Calculated properties

compound & case & theory & remark & E_CBM - E(+/-) [eV] \\
\hline
fluorine incorporated in place of oxygen in a low-density amorphous InGaZnO4 network (mass density 5.24 g/cm³) & original O-site coordination: Ga, Zn and In at 1.91, 1.95 and 2.17 Å, respectively & HSE06 & a learned potential made the glass; not checked against measurements; one site in one model & -0.09 \\